Computed values

Pt2SSe2Te [P3m1] by rVV10 => near-Fermi-level density of states (DOS, window half-width ≈ 0.2 eV) 0.328 states/eV per atom, G$_{VRH}$ 29.48 GPa, aggregate Young's modulus Y (VRH) 74.78 GPa, c$_{11}$ 152.1 GPa, c$_{12}$ 52.24 GPa, c$_{13}$ 36.18 GPa
AuAl [P2$_{1}$3, No. 198] by rSCAN => near-Fermi-level density of states (DOS, window half-width ≈ 0.2 eV) 0.172 states/eV per atom
CeFeGe3 [I4mm], +1% uniaxial strain along [001] by EV93 (remark: doubtful: the average over energy may be far from the value at the Fermi level itself, and can even change the other way) => near-Fermi-level density of states (DOS, window half-width ≈ 0.2 eV) 1.048 states/eV per atom
La2InGa3Al4 [Amm2], -0.8% uniaxial strain along [001] by vdW-DF3-opt2 => near-Fermi-level density of states (DOS, window half-width ≈ 0.2 eV) 0.516 states/eV per atom